First-principles data

B3N2P (I-4m2), -2% biaxial strain parallel to (100); DFT-PBEsol; lattice parameter c 11.62 Å; density 3.443 g/cm^3; average nearest-neighbor distance ⟨dNN⟩ 1.643 Å; shortest bond length from N to its first coordination sphere 1.596 Å; d_max from N to its first coordination shell 1.628 Å; strain along the (100) plane normal 0.695 %
epsilon-ZrH2 (I4/mmm), -2.4% uniaxial strain along [100]; DFT-PBEsol; lattice parameter c 4.417 Å; density 5.806 g/cm^3; average nearest-neighbor distance ⟨dNN⟩ 2.050 Å; shortest bond length from H to its first coordination sphere 2.050 Å; d_max from H to its first coordination shell 2.244 Å; strain averaged over the two transverse directions 1.011 %; vs expt.: unstrained ZrH2 (I4/mmm): density = 5.6 g/cm³ (298 K); unstrained ZrH2 (body-centred tetragonal, I4/mmm): a = 3.527, c = 4.476 Å (X-ray diffraction)